{"formula": "PtAu3", "sg": "R-3m", "case": "(11-20) surface plane, thickness t = 7.1 Å", "xc": "DFT-r2SCAN", "remark": "doubtful", "density of states within about 0.2 eV of the Fermi energy [states/eV per atom]": 0.460}
{"formula": "Mg3Ga", "sg": "Pm-3m", "case": "(111) surface, 5.0 Å film", "xc": "r2SCAN-L", "remark": "doubtful", "density of states within about 0.2 eV of the Fermi energy [states/eV per atom]": 0.405}
{"formula": "Sc2HfZn6", "sg": "P6/mmm", "xc": "DFT-PBEsol", "density of states within about 0.2 eV of the Fermi energy [states/eV per atom]": 0.716, "Hill-averaged shear modulus GH [GPa]": 65.23, "Hill Young's modulus EH [GPa]": 160.4, "elastic tensor component C11 [GPa]": 211.2, "elastic tensor component C12 [GPa]": 50.16, "elastic tensor component C13 [GPa]": 61.32}
{"formula": "Hf5N4", "sg": "I4/m", "case": "(100) surface plane, thickness t = 7.1 Å", "xc": "DFT-r2SCAN", "density of states within about 0.2 eV of the Fermi energy [states/eV per atom]": 0.491}
{"formula": "ordered TaW4.5Mo0.5", "case": "(10-10)-cut slab, ~8 Å slab cut parallel to {211} of the cubic parent structure, with Nb occupying the outermost W sites", "xc": "DFT-PBEsol", "remark": "doubtful", "density of states within about 0.2 eV of the Fermi energy [states/eV per atom]": 0.825}
{"formula": "TaPd2Zn", "case": "(110) film, about 8 Å thick", "xc": "DFT-r2SCAN", "density of states within about 0.2 eV of the Fermi energy [states/eV per atom]": 0.634}
{"formula": "Rh2In5", "sg": "C2/m", "case": "(100) surface plane, thickness t = 13.2 Å", "xc": "BEEF-vdW", "density of states within about 0.2 eV of the Fermi energy [states/eV per atom]": 0.452}
{"formula": "LaPtRhGe2", "case": "(100) film, about 8 Å thick (on the ordered crystal's own axes), with Ni for the outermost Pt", "xc": "DFT-PBEsol", "density of states within about 0.2 eV of the Fermi energy [states/eV per atom]": 0.695}
{"formula": "AuIn2", "sg": "Fm-3m", "case": "(311) surface, 7.9 Å film", "xc": "DFT (LDA)", "density of states within about 0.2 eV of the Fermi energy [states/eV per atom]": 0.454}
{"formula": "TaW3", "sg": "Immm", "xc": "HISS", "density of states within about 0.2 eV of the Fermi energy [states/eV per atom]": 0.285, "average vF [10⁵ m/s]": 8.262}
{"formula": "FeCo5Zn2", "sg": "I4/mmm", "case": "(100) surface plane, thickness t = 5.9 Å", "xc": "DFT-PBEsol", "density of states within about 0.2 eV of the Fermi energy [states/eV per atom]": 1.013, "spin polarization around the Fermi energy [%]": -67.18, "largest single-site spin moment (m_max) [Bohr magnetons]": 2.766}
{"formula": "Rh2Co3Ni", "sg": "P3m1", "xc": "DFT-PBEsol", "density of states within about 0.2 eV of the Fermi energy [states/eV per atom]": 1.199, "spin polarization around the Fermi energy [%]": -19.06, "Hill-averaged shear modulus GH [GPa]": 116.6, "Hill Young's modulus EH [GPa]": 302.2, "elastic tensor component C11 [GPa]": 427.2, "elastic tensor component C12 [GPa]": 178.3}
{"formula": "V8Sn", "sg": "I4/mmm", "case": "(101) surface, 11.5 Å film", "xc": "DFT-PBEsol", "density of states within about 0.2 eV of the Fermi energy [states/eV per atom]": 1.155}
{"formula": "TiTe", "sg": "Pnma", "case": "(010) surface, 11.0 Å film", "xc": "DFT-r2SCAN", "density of states within about 0.2 eV of the Fermi energy [states/eV per atom]": 0.625}
{"formula": "Sc2Cu2Sn", "sg": "Cmmm", "case": "(100) surface, 8.3 Å film", "xc": "DFT-PBEsol", "remark": "doubtful", "density of states within about 0.2 eV of the Fermi energy [states/eV per atom]": 0.967}
{"formula": "Au4AgSn", "sg": "C2/m", "xc": "DFT-r2SCAN", "density of states within about 0.2 eV of the Fermi energy [states/eV per atom]": 0.238}
{"formula": "MoRu6", "sg": "C2/m", "xc": "MS1", "density of states within about 0.2 eV of the Fermi energy [states/eV per atom]": 1.022}
{"formula": "ordered Hf0.5Ti0.5N", "sg": "I41/amd", "case": "(001) surface plane, thickness t = 6.5 Å", "xc": "DFT-PBEsol", "density of states within about 0.2 eV of the Fermi energy [states/eV per atom]": 0.432}
{"formula": "Hf4NiAl", "sg": "P4/mcc", "case": "(101) surface plane, thickness t = 6.1 Å", "xc": "DFT-HSE06", "density of states within about 0.2 eV of the Fermi energy [states/eV per atom]": 0.728}
{"formula": "Ta4Mo", "sg": "I4/m", "case": "(100) surface, 14.6 Å film", "xc": "r2SCAN+D3(BJ)", "density of states within about 0.2 eV of the Fermi energy [states/eV per atom]": 0.941}
{"formula": "Rh4Pt5Zn", "sg": "P4/mmm", "xc": "DFT (LDA)", "density of states within about 0.2 eV of the Fermi energy [states/eV per atom]": 1.516}
{"formula": "CoNiAl6", "sg": "R3m", "case": "(11-20) surface, 5.5 Å film", "xc": "DFT-PBEsol", "density of states within about 0.2 eV of the Fermi energy [states/eV per atom]": 0.730, "spin polarization around the Fermi energy [%]": -34.61, "largest single-site spin moment (m_max) [Bohr magnetons]": 1.612}
{"formula": "La2NiCuGe2", "sg": "P-6m2", "case": "(11-20) surface plane, thickness t = 6.2 Å", "xc": "DFT (LDA)", "density of states within about 0.2 eV of the Fermi energy [states/eV per atom]": 0.793}
{"formula": "ZrTiAg", "sg": "P4/nmm", "case": "(001) surface plane, thickness t = 9.3 Å", "xc": "DFT-PBEsol", "density of states within about 0.2 eV of the Fermi energy [states/eV per atom]": 1.247}